{"formula": "La5BiS4", "sg": "I4/mmm, #139", "xc": "r2SCAN+rVV10", "principal EFG component Vzz at the Bi site [×10²¹ V/m²]": 11.5, "electric field gradient asymmetry η at the bismuth nucleus": 0.00, "modulus of the bismuth nuclear quadrupole coupling e²Qq/h [MHz]": 117, "highest Bi NQR frequency [MHz]": 19.5}
{"formula": "KSr2TcO5", "sg": "Immm", "xc": "HSE", "calculated band gap [eV]": 0.00}
{"formula": "SrAgCrSe3", "sg": "P21/m, #11", "xc": "HSE", "calculated smallest direct gap [eV]": 1.01}
{"formula": "Sr5Sb4", "sg": "Cmce", "xc": "r2SCAN+rVV10 shifted to the HSE06 gap", "refractive index for 589 nm light polarised parallel to the a-axis": 3.60, "nb(589 nm)": 3.55, "nc(589 nm)": 3.68}
{"formula": "BaCuIn4", "sg": "Cmcm", "xc": "r²SCAN", "average volume per atom [Å^3/atom]": 25.7}
{"formula": "Sr3Co2O4Cl2", "sg": "I4/mmm", "xc": "r2SCAN+U", "elastic stiffness C11 [GPa]": 161, "elastic stiffness C12 [GPa]": 96.3, "elastic stiffness C13 [GPa]": 34.2, "elastic stiffness C33 [GPa]": 78.2, "elastic stiffness C44 [GPa]": 34.4, "elastic stiffness C66 [GPa]": 87.9}
{"formula": "CuAg2Ga8", "sg": "Immm, #71", "xc": "r²SCAN", "average volume per atom [Å^3/atom]": 17.8}
{"formula": "AgW3O9F", "sg": "Cc, #9", "xc": "r²SCAN", "average volume per atom [Å^3/atom]": 13.4}
{"formula": "Rb2Cu2CrS4", "sg": "P42/mcm", "xc": "r²SCAN", "bulk/shear modulus ratio": 1.79, "longitudinal sound velocity [km/s]": 4.01, "speed of sound (transverse waves) [km/s]": 2.27, "mean acoustic wave velocity [km/s]": 2.53, "Debye temperature θD [K]": 265, "minimum lattice thermal conductivity κ_min [W m⁻¹ K⁻¹]": 0.59}
{"formula": "TlAc2CoO6", "sg": "P4mm, #99", "xc": "HSE", "calculated smallest direct gap [eV]": 2.55, "calculated SOC-corrected band gap [eV]": 2.51}
{"formula": "BiThTe", "sg": "P4/nmm, #129", "xc": "r2SCAN+rVV10", "principal EFG component Vzz at the Bi site [×10²¹ V/m²]": -56.2, "electric field gradient asymmetry η at the bismuth nucleus": 0.00, "modulus of the bismuth nuclear quadrupole coupling e²Qq/h [MHz]": 573, "highest Bi NQR frequency [MHz]": 95.6, "principal EFG component Vzz at the Th site [×10²¹ V/m²]": -8.22, "electric field gradient asymmetry η at the thorium nucleus": 0.00}
{"formula": "LaUBe26", "sg": "F432, #209", "xc": "r²SCAN", "DOS(EF) [per eV per atom]": 0.20}
{"formula": "C28H28N2O8", "sg": "P-1, #2", "xc": "r2SCAN+rVV10", "distance between the nearest carbon and hydrogen atoms [angstrom]": 1.08, "distance between the nearest carbon and oxygen atoms [angstrom]": 1.21, "distance between the nearest carbon and nitrogen atoms [angstrom]": 1.33, "nearest-neighbour spacing d(C–C) [angstrom]": 1.39}
{"formula": "HI", "sg": "C2/c, #15", "xc": "r2SCAN+rVV10 shifted to the HSE06 gap", "static index of refraction (electronic only)": 1.89, "optical dielectric constant": 3.56, "refractive index at 589 nm": 1.94, "zero-frequency electronic birefringence Δn(0)": 0.267, "Δn(589 nm)": 0.304, "Abbe number Vd": 23}
{"formula": "YScMg2", "sg": "Fm-3m, #225", "xc": "r²SCAN", "mean Bader effective charge QB of Y [e]": 0.97, "mean Bader effective charge QB of Sc [e]": 0.91, "mean Bader effective charge QB of Mg [e]": -0.94}
{"formula": "Ba6Au2HI3", "sg": "C2/m, #12", "xc": "r2SCAN+rVV10", "average volume per atom [Å^3/atom]": 38.8}
{"formula": "Cu9SbAs2S12", "sg": "I-42m, #121", "xc": "r²SCAN", "Cu 3d orbital occupancy per atom": 9.7, "mean energy of the filled copper 3d states measured from the Fermi level [eV]": -2.35, "Sb 5s orbital occupancy per atom": 1.5, "mean energy of the filled antimony 5s states measured from the Fermi level [eV]": -11.15, "Sb 5p orbital occupancy per atom": 2.5, "As 4s orbital occupancy per atom": 1.6}
{"formula": "Sc3Pt4In", "sg": "R-3m", "xc": "r²SCAN", "N_3d(EF) of Sc in states/(eV·Sc atom)": 0.47, "N_5d(EF) of Pt in states/(eV·Pt atom)": 0.28, "N_5s(EF) of In in states/(eV·In atom)": 0.11, "N_5p(EF) of In in states/(eV·In atom)": 0.45}
{"formula": "Yb3Ni", "sg": "Pnma, #62", "xc": "r²SCAN", "distance between the nearest ytterbium and nickel atoms [angstrom]": 2.73}
{"formula": "Mg2TaN3", "sg": "C2/m, #12", "xc": "r²SCAN", "elastic stiffness C44 [GPa]": 119, "elastic stiffness C55 [GPa]": 120, "elastic stiffness C66 [GPa]": 172, "elastic stiffness C15 [GPa]": 37.5, "elastic stiffness C25 [GPa]": -28.1, "elastic stiffness C35 [GPa]": 3.2}
{"formula": "Mg3Ti3In2", "sg": "Amm2, #38", "xc": "r²SCAN", "Ti 3d orbital occupancy per atom": 3.0, "mean energy of the filled titanium 3d states measured from the Fermi level [eV]": -1.20, "In 5s orbital occupancy per atom": 1.4, "mean energy of the filled indium 5s states measured from the Fermi level [eV]": -6.03, "In 5p orbital occupancy per atom": 3.3, "mean energy of the filled indium 5p states measured from the Fermi level [eV]": -2.42}
{"formula": "CaRh4In", "sg": "F-43m", "xc": "r²SCAN", "mean Bader effective charge QB of Ca [e]": 1.34, "mean Bader effective charge QB of Rh [e]": -0.49, "mean Bader effective charge QB of In [e]": 0.61}
{"formula": "La2RuAu", "sg": "P4/mmm", "xc": "r²SCAN", "La 5d orbital occupancy per atom": 2.2, "mean energy of the filled lanthanum 5d states measured from the Fermi level [eV]": -2.44, "La 4f orbital occupancy per atom": 0.2, "mean energy of the filled lanthanum 4f states measured from the Fermi level [eV]": -1.87, "Ru 4d orbital occupancy per atom": 7.4, "mean energy of the filled ruthenium 4d states measured from the Fermi level [eV]": -1.91}
{"formula": "Ta3TeCl7", "sg": "P-3m1, #164", "xc": "r2SCAN+rVV10", "average volume per atom [Å^3/atom]": 23.5}
{"formula": "Fe2Co", "sg": "P21/m, #11", "xc": "r²SCAN", "principal EFG component Vzz at the Co site [×10²¹ V/m²]": 1.56, "electric field gradient asymmetry η at the cobalt nucleus": 0.81, "modulus of the cobalt nuclear quadrupole coupling e²Qq/h [MHz]": 15.9, "highest Co NQR frequency [MHz]": 3.16}
{"formula": "Ti12Sn3Bi", "sg": "Pmmm, #47", "case": "Mössbauer signal from 119Sn nuclei", "xc": "r²SCAN", "mean IS (vs. CaSnO3 or SnO2) [mm/s]": 1.47}
{"formula": "Hf2Pd3Cu", "sg": "P4mm", "xc": "r²SCAN", "average volume per atom [Å^3/atom]": 16.4}
{"formula": "TlCl", "sg": "Cmcm", "xc": "r2SCAN+rVV10", "in-plane effective electron mass m*e,∥ [m0]": 0.33, "conduction-band density-of-states effective mass [m0]": 0.56, "effective density of states at the conduction band edge at 300 K [cm⁻³]": 1.1e+19, "energy separation between the two lowest conduction bands [eV]": 0.58, "effective hole mass [m0]": 0.55, "in-plane mh* [m0]": 0.48, "expt.": "TlCl (Pm-3m): hole mass 0.58 m_e (along [100], polaron mass, X point, parallel to 100, cyclotron resonance)"}
{"formula": "Sr2MnTeO6", "sg": "I4/m, #87", "xc": "r2SCAN+U", "O 2p orbital occupancy per atom": 5.2, "O 2p-band center vs. VBM (occupied states) [eV]": -3.64}
{"formula": "Cs6YTe4", "sg": "P63mc, #186", "xc": "r2SCAN+rVV10", "mean Bader effective charge QB of Cs [e]": 0.70, "mean Bader effective charge QB of Y [e]": 1.74, "mean Bader effective charge QB of Te [e]": -1.42}
{"formula": "Sr2Pt2Bi3", "sg": "C2/m, #12", "xc": "r2SCAN+rVV10", "DOS at EF with SOC [per eV per atom]": 0.57}
{"formula": "Na3Cr3GeO8", "sg": "R-3m", "xc": "r2SCAN+U", "average volume per atom [Å^3/atom]": 10.8}